First-principles data

crystal & symmetry & method & calculated least direct gap [eV] & calculated band gap with spin-orbit coupling [eV] & calculated least direct gap with spin-orbit coupling [eV] \\
\hline
strontium calcium rhenium nitride (Sr3CaRe2N6) & P-3m1, #164 & HSE06 hybrid DFT & 2.82 & 2.75 & 2.75 \\